DFT results

r2SCAN+rVV10 run on Ca-doped antipolar orthorhombic Pbca Hf0.5Zr0.5O2 with 3.12% Ca on the cation sites and 1.56% charge-compensating O vacancies on the O sites, ε_xx = ε_yy = -2% referred to the polar phase's (001) plane, this phase's own lowest-energy orientation, one SQS realization, Zr16Hf15CaO63 finished: ECN(Ca) = 6.0, mean Ca bond length = 2.304 Å, ECN(Hf) = 6.7, mean Hf bond length = 2.127 Å, ECN(Zr) = 6.7, mean Zr bond length = 2.147 Å
r2SCAN+rVV10 run on t-HfO2:Ca (P42/nmc) with 3.12% Ca on the cation sublattice and 1.56% charge-compensating V_O on the O sublattice, ε_xx = ε_yy = -3% referred to the polar phase's (001) plane, this phase's own lowest-energy orientation, one SQS realization, Hf31CaO63 finished: ECN(Ca) = 6.6, mean Ca bond length = 2.295 Å, ECN(Hf) = 6.5, mean Hf bond length = 2.118 Å, ECN(O) = 3.3, mean O bond length = 2.121 Å
r2SCAN+rVV10 run on t-Hf0.5Zr0.5O2:Ca (P42/nmc) with 9.38% Ca on the cation sublattice and 4.69% charge-compensating V_O on the O sublattice, zero external stress, random alloy modelled by one Zr15Hf14Ca3O61 SQS (remark: the tetragonal cell is distorted, and is tetragonal only on average; nearer to cubic than to tetragonal) finished: ECN(Ca) = 6.7, mean Ca bond length = 2.368 Å, ECN(Hf) = 6.7, mean Hf bond length = 2.129 Å, ECN(Zr) = 6.8, mean Zr bond length = 2.153 Å
r2SCAN+rVV10 run on anatase TiO2 supercell of 8 formula units with 2 Ti replaced by Ca and 2 O vacancies, most stable configuration found, cell and ions fully relaxed, P-1 symmetry (remark: not checked against measurements; the anatase cell is probably only metastable; the anatase cell is partly reconstructed) finished: effective co-ordination number of calcium = 5.9, Δr_max(Ca) from the ideal site = 0.96 Å, Δr_max(O) from the ideal site = 1.30 Å
r2SCAN+rVV10 run on anatase TiO2 with 1 Ca for Ti and 2 Ta for Ti in 16 formula units, lowest arrangement found, stress-free, space group P1 (remark: not checked against measurements) finished: effective co-ordination number of calcium = 5.7, Δr_max(Ca) from the ideal site = 0.06 Å, mean tantalum–ligand distance = 1.962 Å, shortest nearest-neighbour bond length at Ta sites = 1.882 Å, effective co-ordination number of tantalum = 5.8, Δr_max(Ta) from the ideal site = 0.11 Å
r2SCAN+rVV10 run on Ca-doped polar orthorhombic ZrO2 (Pca2₁) with Ca on 3.12% of cation sites and charge-compensating vacancies on 1.56% of O sites, ε_xx = ε_yy = +1% referred to the polar phase's (001) plane, this phase's own lowest-energy orientation, one SQS realization, Zr31CaO63 finished: ECN(Ca) = 5.9, mean Ca bond length = 2.307 Å, ECN(Zr) = 6.6, mean Zr bond length = 2.146 Å, ECN(O) = 3.4, mean O bond length = 2.147 Å
r2SCAN+rVV10 run on perovskite SrHfO3 with 4 Sr replaced by Ca in a supercell of 8 formula units, one quasi-random cell, stress-free, space group Pm (remark: not checked against measurements) finished: effective co-ordination number of calcium = 6.6, Δr_max(Ca) from the ideal site = 0.29 Å, mean hafnium–ligand distance = 2.079 Å, shortest nearest-neighbour bond length at Hf sites = 2.059 Å, effective co-ordination number of hafnium = 6, Δr_max(Hf) from the ideal site = 0.04 Å
r2SCAN+rVV10 run on anatase TiO2 with 1 Ca for Ti and 2 F for O in 16 formula units, lowest arrangement found, stress-free, space group P-4m2 (remark: not checked against measurements) finished: effective co-ordination number of calcium = 6, Δr_max(Ca) from the ideal site = 0.00 Å, Δr_max(O) from the ideal site = 0.42 Å, Δr_max(F) from the ideal site = 0.67 Å